DFT results

According to TM, ZrTi3Zn4 (space group P4mm) has a calculated energy band gap of 0.00 eV.

At the HSE06 level, SrNiGe (space group P4/nmm) shows a calculated energy band gap of 0.00 eV.

At the LDA level, CuGa3As2Te2 (space group P-4m2) shows a lowest zone-centre optic mode frequency (negative when imaginary) of 46.52 cm⁻¹.

According to PBEsol, BaMgTe2 (space group R3m) (remark: doubtful) has an average electron effective mass of 0.52 m0.

At the PBEsol level, Sn2Cd3S2Te3 (space group R-3m) shows a mass density of 6.666 g cm⁻³, an average nearest-neighbor distance of 2.883 Å, a cell length a of 4.190 Å, a c-axis length of 50.21 Å and an average distance from the Cd site to its first coordination shell of 2.921 Å.

At the PET-OMAD-S+D3(BJ) (machine-learned potential) level, AgHg2GaTe4 (space group I-42m) (under biaxial strain of -1.2% in the (001) plane) shows a lowest zone-centre optic mode frequency (negative when imaginary) of 14.18 cm⁻¹.

According to r2SCAN+SOC, Zr2TiMo3N6 (space group P312) has an average DOS within approximately ±0.4 eV of the Fermi level of 0.333 states/eV per atom.

At the r2SCAN level, GaAl2BP4 (space group Pmm2) shows a formation enthalpy of -0.47 eV/atom.

At the HISS level, LiAgGa2S4 (space group I-42m) (under biaxial strain of +1.2% in the (001) plane) shows a calculated energy band gap of 3.08 eV.

According to HSE06+D3(BJ), Sb4O4SeS (space group Pm) (remark: doubtful) has a direction-averaged hole mass m_h (harmonic mean) of 6.713 m0.

At the PBEsol+D3(BJ) level, Na4SrAs2 (space group R-3m) shows a calculated E_g^dir of 0.467 eV.

According to PBEsol, LiCd2InTe2Se2 (space group Fmm2) has a formation enthalpy of -0.58 eV/atom.

At the r2SCAN+rVV10 level, CuAgBi2O4 (space group C2/m) shows a mean atomic volume of 17.1 Å3/atom.

According to PET-OMAD-S (machine-learned potential), Cu6Si2N (space group Fm-3m) has a mean atomic volume of 11.6 Å3/atom.

According to PBEsol+DMFT, WMoRhPt (space group Pmmm) has a maximum long-time d-shell magnetic moment in the paramagnetic phase of 0.176 Bohr magnetons, an instantaneous d-shell moment (maximum over sites) of 1.751 Bohr magnetons and a quasiparticle mass enhancement of 1.101.

At the LDA (VWN) level, LaCu4Ga (space group Cmmm) shows an average DOS within approximately ±0.2 eV of the Fermi level of 0.490 states/eV per atom.

According to r2SCAN, lutetium monosilicide (space group Cmcm) (at the lattice parameters of HfSi) (remark: doubtful) has an avg. Fermi velocity v_F of 4.581 10⁵ m/s.

At the BEEF-vdW level, H2I3 (space group Fdd2) (remark: doubtful: it relaxed to a cell whose proportions differ from the given one's by over 8%) shows an average DOS within approximately ±0.2 eV of the Fermi level of 0.594 states/eV per atom.

According to rVV10, Ni3Sb (space group Pm-3m) has a lowest zone-centre optic mode frequency (negative when imaginary) of 136.2 cm⁻¹.

According to HSE06, K2Mg2SbBi (space group P4mm) has a formation enthalpy of -0.63 eV/atom.

At the PBEsol+DMFT level, Mo2C (space group Pnnm) shows a maximum long-time d-shell magnetic moment in the paramagnetic phase of 0.093 Bohr magnetons, an instantaneous d-shell moment (maximum over sites) of 1.745 Bohr magnetons and a quasiparticle mass enhancement of 1.107.

At the LDA level, MgPdCuGa (space group F-43m) shows a mean atomic volume of 13.8 Å3/atom.

According to HISS, BaSiF6 (space group R-3m) (+3% uniaxial strain along [0001]) (remark: without LO-TO splitting) has a highest optical phonon frequency at Γ of 732 cm⁻¹.

At the HSE06 level, ZnHgSeTe (space group P3m1) (under biaxial strain of +1.5% in the (001) plane) shows a calculated E_g^dir of 0.235 eV.

At the PBEsol level, TiNbGe (space group Pmm2) shows an average DOS within approximately ±0.2 eV of the Fermi level of 0.532 states/eV per atom, a VRH shear modulus G of 53.91 GPa, an E_VRH of 145.7 GPa, a directionally averaged resistivity–mean free path product of 17.47 10⁻¹⁶ Ω m², a Poisson's ratio from the Hill-averaged bulk and shear moduli of 0.351 and a longitudinal wave velocity of the polycrystalline aggregate of 5.690 km/s.

At the SOGGA level, TiPt2In (space group P4/mmm) shows a mean atomic volume of 16.3 Å3/atom.

At the MACE-MPA-0 (machine-learned potential) level, Mg3ScAg4 (space group P4/mmm) shows a formation enthalpy of -0.25 eV/atom.

According to PBEsol, ordered ScSe0.5S0.5 (space group R-3m) has a C13 of 73.72 GPa, a C33 of 152.2 GPa, a C44 of 76.38 GPa, a direction-averaged ω_p of 4.040 eV, a Drude plasma frequency for light polarized in the basal plane of 4.540 eV and an intraband plasma energy for polarisation parallel to the c axis of 2.781 eV.

At the PBEsol level, Ti2V3C4 (space group C2/m) (at p = 4 GPa) shows a lowest zone-centre optic mode frequency (negative when imaginary) of 228.7 cm⁻¹.

According to GW (G0W0@HSE06), Sc2AlN3 (space group Immm) (at p = 5 GPa) has a calculated E_g^dir of 3.130 eV.

According to optPBE-vdW, Be3HgS2Se2 (space group Fmm2) has a mean atomic volume of 18.8 Å3/atom.

According to optB88-vdW, Pb2CdSeTe2 (space group Imm2) (remark: doubtful: it includes the strain energy of another functional's geometry) has a formation enthalpy of -0.42 eV/atom.